Calculated properties

[r²SCANh] Al5ScN6 in P3m1, (0001) biaxial strain, ε = +1.5%: calculated band gap = 4.14 eV
[DFT (LDA)] In2SiSTe2 in P3m1 (remark: doubtful: it relaxed to a cell whose proportions differ from the given one's by over 8%): calculated band gap = 0.00 eV
[DFT (LDA)] PbSnAu2Ag2O4 in C2, (001) biaxial strain, ε = -1%: calculated band gap = 0.62 eV
[MN12-SX] Zr3S5Te in P3m1, +1.5% [11-20] uniaxial strain: calculated band gap = 0.00 eV